Simulation summary

* aqueous Ge–Si oxidation reaction between H2O2 and the Ge(SiH3)2F–SiH3 molecular cluster model of SiGe, 3 extra explicit H2O, [etchant] = 1 M, multistep oxidation, not the lowest path found: LC-ωPBE-D3(BJ)/SMD//B3LYP-D4 (remark: this method missed its lab check; ωB97M-V's barriers for Ge and SiGe are far above those from measured etch rates) activation free energy at 25 °C (largest rise from the reactants or any earlier minimum) 139.6 kJ mol⁻¹
* aqueous Si(OSiH3)F2-OSiH3 + HF reaction (Si–O cleavage, SiO2 cluster model), associative attack at 1 molar etchant, with 6 more water molecules included explicitly: ωB97M-V/C-PCM//B3LYP-D4 (remark: this method missed its lab check) activation free energy at 25 °C (largest rise from the reactants or any earlier minimum) 61.4 kJ mol⁻¹, log₁₀(k_TST/s⁻¹) per bond (25 °C, [etchant] = 1 M) 2.0
* aqueous cleavage of the Zr-O bond of Zr(OH)3-OSi(OH)3 (a cluster model of a silicate of Zr) by water, model with 3 extra explicit waters, bond hydrolysis in pure water: LC-ωPBE-D3(BJ)/SMD//B3LYP-D4 (remark: this method missed its lab check; the metal has fewer neighbors than in many solids, so may react far more easily than its film; the metal may hold too few waters; ωB97M-V's barriers on metals are below measured ones; forms with a further bridge, which can be much lower, were left out) activation free energy at 25 °C (largest rise from the reactants or any earlier minimum) 49.9 kJ mol⁻¹, log10 of the per-bond transition state theory rate in s⁻¹ at 25 °C in pure H2O 4.0
* the aqueous oxidation of the Si-Si bond of SiH2(OH)-SiH2F (a cluster model of silicon) by H2O2, 3 further explicit waters, etchant at 1 mol/L, an alternative to the lowest path found, multistep oxidation: ωB97M-V/SMD//B3LYP-D4 (remark: this method missed its lab check) activation free energy at 25 °C (largest rise from the reactants or any earlier minimum) 95.0 kJ mol⁻¹
* the aqueous cleavage of the Mo-O bond of MoO2(OH)-OMoO2OH (a cluster model of MoO3) by F⁻, 3 further explicit waters, etchant at 1 mol/L, a path on which the metal first binds the new group: DLPNO-CCSD(T)/CBS//B3LYP-D4 plus ωB97M-V/SMD solvation (remark: this method missed its lab check; the vibrations don't confirm a saddle; the metal has fewer neighbors than in many solids, so may react far more easily than its film; the metal may hold too few waters; ωB97M-V's barriers on metals are below measured ones; forms with a further bridge, which can be much lower, were left out) activation free energy at 25 °C (largest rise from the reactants or any earlier minimum) 41.7 kJ mol⁻¹, log₁₀(k_TST/s⁻¹) per bond (25 °C, [etchant] = 1 M) 5.5
* oxidation of the Si–Si bond in the silicon cluster model Si(OH)F2–SiH3 by aqueous peracetic acid, 3 extra explicit H2O, [etchant] = 1 M, multistep oxidation pathway: ωB97M-V/C-PCM//B3LYP-D4 (remark: this method missed its lab check) activation free energy at 25 °C (largest rise from the reactants or any earlier minimum) 68.0 kJ mol⁻¹, log₁₀(k_TST/s⁻¹) per bond (25 °C, [etchant] = 1 M) 0.9
* aqueous cleavage of the Al-N bond of [Al(OH)3-NH2]⁻ (a cluster model of AlN in an alkali) by acid hydrolysis with H3O⁺, hydrolytic pathway, 1 M etchant, 3 added explicit waters: LC-ωPBE-D3(BJ)/SMD//B3LYP-D4 (remark: this method missed its lab check; the metal has fewer neighbors than in many solids, so may react far more easily than its film; the metal may hold too few waters; ωB97M-V's barriers on metals are below measured ones) activation free energy at 25 °C (largest rise from the reactants or any earlier minimum) 31.1 kJ mol⁻¹, log₁₀(k_TST/s⁻¹) per bond (25 °C, [etchant] = 1 M) 7.3
* aqueous Si–N hydrolysis (cluster: Si(CH3)(OH)2-NHSiH3, model for: SiCN, reagent: H2O, assisting species: H3PO4), associative attack at 1 molar etchant, with 3 more water molecules included explicitly: ωB97M-V/C-PCM//B3LYP-D4 (remark: this method missed its lab check; ωB97M-V's Si-N barriers are far below those from measured etch rates) activation free energy at 25 °C (largest rise from the reactants or any earlier minimum) 48.7 kJ mol⁻¹, log₁₀(k_TST/s⁻¹) per bond (25 °C, [etchant] = 1 M) 4.3
* ethylenediamine-mediated hydrolysis of the Si–O linkage in the SiO2 model compound Si(OH)F2-OSiH3 under aqueous conditions, extra explicit waters: 3, etchant: 1 M, mechanism: associative, path: alternative to the lowest found: LC-ωPBE-D3(BJ)/SMD//B3LYP-D4 (remark: this method missed its lab check) activation free energy at 25 °C (largest rise from the reactants or any earlier minimum) 49.1 kJ mol⁻¹
* the aqueous cleavage of the Si-N bond of SiF3-NH2 (a cluster model of silicon nitride) by HF with H3O⁺, 3 further explicit waters, etchant at 1 mol/L, its parts already together, an alternative to the lowest path found, associative path: PBE0-D3(BJ)/SMD//B3LYP-D4 (remark: this method missed its lab check; ωB97M-V's Si-N barriers are far below those from measured etch rates) activation free energy at 25 °C (largest rise from the reactants or any earlier minimum) 75.3 kJ mol⁻¹
* wet-chemical oxidation of SiGe by aqueous H2O2 as modeled at the Si-Si bond of the SiH(GeH3)2-SiH3 cluster, etchant conc. 1 M, single-step oxidation, 3 added explicit H₂O: ωB97M-V/SMD//B3LYP-D4 (remark: this method missed its lab check) activation free energy at 25 °C (largest rise from the reactants or any earlier minimum) 133.8 kJ mol⁻¹, log₁₀(k_TST/s⁻¹) per bond (25 °C, [etchant] = 1 M) -10.7, per-bond log_10(k_TST/L mol⁻¹ s⁻¹) at 25 °C in the dilute limit -10.7
* the aqueous cleavage of the Si-O bond of SiF3-OSi(OH)2F (a cluster model of SiO2) by H3PO4, 3 further explicit waters, etchant at 1 mol/L, an alternative to the lowest path found, associative path: ωB97M-V/C-PCM//B3LYP-D4 (remark: this method missed its lab check) activation free energy at 25 °C (largest rise from the reactants or any earlier minimum) 55.0 kJ mol⁻¹
* Si-Si scission by HF(aq) (Si model cluster: Si(OH)3-SiH3), no further explicit waters, etchant at 1 mol/L, an alternative to the lowest path found, dissociative path: PBE0-D3(BJ)/SMD//B3LYP-D4 (remark: this method missed its lab check) activation free energy at 25 °C (largest rise from the reactants or any earlier minimum) 172.3 kJ mol⁻¹
* hydrolytic Si–N bond scission by H3O⁺ in aqueous acid for silicon oxynitride modeled as the Si(NHSiH3)(OSiH3)(OH)-NHSiH3 cluster, associative attack at 1 molar etchant, with 3 more water molecules included explicitly: ωB97M-V/SMD//B3LYP-D4 (remark: this method missed its lab check; ωB97M-V's Si-N barriers are far below those from measured etch rates) activation free energy at 25 °C (largest rise from the reactants or any earlier minimum) 51.1 kJ mol⁻¹, log₁₀(k_TST/s⁻¹) per bond (25 °C, [etchant] = 1 M) 3.8, per-bond log_10(k_TST/L mol⁻¹ s⁻¹) at 25 °C in the dilute limit 3.8
* F⁻-induced Si–N bond scission in the SiCN model cluster Si(NH2)3-NHSi(CH3)3 in water, associative attack at 1 molar etchant, with 3 more water molecules included explicitly: LC-ωPBE-D3(BJ)/SMD//B3LYP-D4 (remark: this method missed its lab check; ωB97M-V's Si-N barriers are far below those from measured etch rates) activation free energy at 25 °C (largest rise from the reactants or any earlier minimum) 88.3 kJ mol⁻¹, log₁₀(k_TST/s⁻¹) per bond (25 °C, [etchant] = 1 M) -2.7
* the aqueous cleavage of the Si-C bond of SiF3-CH3 (a cluster model of a low-k organosilicate) by acid hydrolysis with H3O⁺, no further explicit waters, etchant at 1 mol/L, direct path with no adduct: LC-ωPBE-D3(BJ)/SMD//B3LYP-D4 (remark: this method missed its lab check; with so few waters the separated reactants lie too high, so the etchant seems too reactive) activation free energy at 25 °C (largest rise from the reactants or any earlier minimum) 187.5 kJ mol⁻¹, log₁₀(k_TST/s⁻¹) per bond (25 °C, [etchant] = 1 M) -20.0